DFT results

With r2SCAN+rVV10//rev-vdW-DF2, we obtain for MeC(NMe)2* + NH3* → MeC(NMe)(NHMe)* + NH2* on Co(0001) (HMe-amd: N,N'-dimethylacetamidine, Me-amd: N,N'-dimethylacetamidinate) (remark: not checked against measurements) a reaction energy with each species adsorbed separately of 0.31 eV.
Calculations on CC(O)O(a) → CO2(a) + C(a) on Ru(10-15) precovered with 14.8 × 10¹⁴ O atoms/cm² (1.35 nm² cell) with rev-vdW-DF2 (remark: not checked against measurements; the layer rearranges into a higher form than its reference, and a lower one may exist; the surface itself rearranges; the search may have missed a lower arrangement of the layer) yield a reaction energy with each species adsorbed separately of -1.50 eV.
Calculations on CF2C(O)O(ads) → CF2(ads) + CO2(ads) on Rh(100) with optB88-vdW//rev-vdW-DF2 (remark: not checked against measurements) yield a reaction energy with each species adsorbed separately of -0.29 eV.
Calculations on OCHCH2CO* → OCCH2CO* + H* on Ir(100) with r2SCAN+rVV10//rev-vdW-DF2 (remark: not checked against measurements) yield a reaction energy with each species adsorbed separately of -0.66 eV.